Computed values

Crystal & Space group & Functional & Result \\
\hline
ZnN$_2$F$_2$ & #164 & r2SCAN+rVV10 shifted to the HSE06 gap & ordinary refractive index at 589 nm 1.43; refractive index along the c axis at 589 nm 1.54 \\
Cs2SrInSb2 & Ibam & r2SCAN+rVV10 & interband part of Im ε(ω) at a photon energy of 3 eV 9.4; interband part of Im ε(ω) at a photon energy of 5 eV 3.5 \\